First-principles data

Nb2GaC [R-3m], (11-20) slab, 6.2 Å thick
functional: DFT (r2SCAN)
density of states within about 0.2 eV of the Fermi level: 0.585 states/eV per atom

EuFe2P2 [I4/mmm]
functional: DFT (r2SCAN)
remark: doubtful: it relaxed to a cell whose proportions differ from the given one's by over 8%
density of states within about 0.2 eV of the Fermi level: 0.603 states/eV per atom
spin polarisation near the Fermi level: 16.02 %
largest spin moment on one atom: 6.802 μB

Au [R-3m]
functional: r2SCAN+SOC
density of states within about 0.2 eV of the Fermi level: 0.292 states/eV per atom
mean Fermi velocity: 12.84 10⁵ m/s

Cu2InSeS2 [Cc], (010) slab, 5.8 Å thick
functional: DFT (r2SCAN)
density of states within about 0.2 eV of the Fermi level: 0.835 states/eV per atom

Ta5RhPt4 [P4/mmm]
functional: hybrid DFT (HSE06)
density of states within about 0.2 eV of the Fermi level: 0.521 states/eV per atom

Ta3VW4 [P4/mmm]
functional: HSEsol
density of states within about 0.2 eV of the Fermi level: 0.660 states/eV per atom

Co4Ni3 [P6_3/m], (0001) slab, 9.9 Å thick
functional: hybrid DFT (HSE06)
density of states within about 0.2 eV of the Fermi level: 0.218 states/eV per atom
largest spin moment on one atom: 2.209 μB

Ti4VN4 [I4/m], (001) slab, 8.4 Å thick
functional: DFT (LDA)
density of states within about 0.2 eV of the Fermi level: 0.518 states/eV per atom